Computed values

- zinc-blende BN, C–vacancy defect pair (C_N–V_N), charge +1, spin 1/2, about Cs symmetry, nucleus: B with 4 N at 1.55 to 1.60 Å, 2.41 Å from the atom with the most spin: DFT-HSE06 (remark: in a test radical the isotropic part was over 25% off the all-electron value) isotropic ¹¹B hyperfine coupling constant 5.54 MHz, dipolar hyperfine coupling T of ¹¹B (A∥ = a_iso + 2T) 0.90 MHz